Calculated properties

[DFT (r2SCAN)] alpha-quartz GeO2 (space group P3121), Zr on Ge's site: distance from the Zr atom to its nearest neighbour, O (charge +2) = 1.89 Å, displacement of the Zr atom from the lattice site (charge +2) = 1.41 Å, distance from the Zr atom to its nearest neighbour, O (charge +1) = 1.91 Å, displacement of the Zr atom from the lattice site (charge +1) = 0.79 Å, distance from the Zr atom to its nearest neighbour, O (charge 0) = 1.96 Å, displacement of the Zr atom from the lattice site (charge 0) = 0.12 Å